Simulation summary

CoRuZrSc (F-43m, #216), Co-site Pd (PdCo), 1 in 8
functional: BEEF-vdW
remark: doubtful: it includes the strain energy of another functional's geometry
energy of substitution: -0.88 eV